formula & space group & theory & result \\
\hline
RbTl$_{5}$Br$_{6}$ & C2/m & r2SCAN+rVV10 & distance to the convex hull 30 meV per atom; cohesive energy of the solid 2.89 eV/atom; mass density 6.00 g cm⁻³; SOC-corrected formation energy -1.025 eV/atom \\
Rb$_{2}$SrMgH$_{6}$ & Fm-3m & r2SCAN meta-GGA & V/N 17.2 Å³ per atom \\
Mg$_{8}$PdAu$_{2}$ & C2/m & r2SCAN meta-GGA & L* 90; color coordinate a* -3; CIELAB yellow-blue coordinate b* 3; chroma in the CIE L*a*b* colour space 4 \\
YSc4Ni5 & P4/mmm & r2SCAN meta-GGA & bulk modulus K 110 GPa \\